Crystal, Space group, System, Method, Result
LaBiAl2O6, No. 44, under uniaxial strain of +1.5% in the [100] direction, LAK, theoretical Eg^dir 4.456 eV
Cs2SrCdCl6, Fm-3m, +0.8% biaxial strain in the (110) plane, DD-PBE0, theoretical energy band gap 7.36 eV